With r2SCAN meta-GGA, we obtain for BaAcScHfO6 in P1 an energy above competing phases of 18 meV/atom.
Calculations on Be4GaNTe4 in I-4 with r2SCAN meta-GGA yield a calculated band gap of 1.96 eV.
Calculations on Na₈K₂O₅ in I4/m with r2SCAN meta-GGA yield a formation energy of -1.28 eV per atom.
With r2SCAN meta-GGA, we obtain for WKF₇ in Cmcm a volume of 18.1 Å³ per atom.
With the RPA on formation and cohesion (on PBEsol's orbitals), we obtain for Ti₃Ba₅O₁₁ in Amm2 (remark: from hcp Ti) a formation energy by the RPA of -3.25 eV per atom.
Calculations on Zn₂Cd₂RbSb₃ in R3̄m with r2SCAN+rVV10 yield a bulk modulus of 35 GPa.
With r2SCAN+U+rVV10, we obtain for WIF₂ in Cmcm a largest atomic moment of 1.47 μB, a magnetisation of 0.00 T and a lead of parallel spins over the best other order of -81 meV per magnetic atom.
With r2SCAN+rVV10, we obtain for Mg₂CaSb₂ in P3̄m1 a formation energy of -0.88 eV per atom.